Simulation summary

amorphous InGaZnO<sub>4</sub> with a low mass density of 4.75 g cm⁻³, O atom (bonded to 1 In, 1 Ga and 1 Zn at 1.83 to 2.14 Å), defect-free, melt-quenched sample 4 by r2SCAN with semicore states (remark: such values missed their lab check; a learned potential made the glass) → quadrupole coupling C_Q of ¹⁷O 5.04 MHz